Calculated properties

otherwise H-covered Si(110), reaction SiH2Cl2(g) → SiHCl2* + H* (dissociative adsorption; SiHCl2 goes to the Ge atom and H to the Si atom) at two bonded surface atoms (bare Si and bare Ge), 1.25 nm² cell by transition-state theory on HSE06-D3(BJ)//r2SCAN+rVV10 with a CCSD(T) cluster correction (remark: r2SCAN+rVV10 missed its lab check on barriers) => log10 of the surface reaction rate constant in s⁻¹, starting from the adsorbed state, at 800 °C 9.2, log10 of the surface reaction rate constant in s⁻¹, starting from the adsorbed state, at 1000 °C 9.6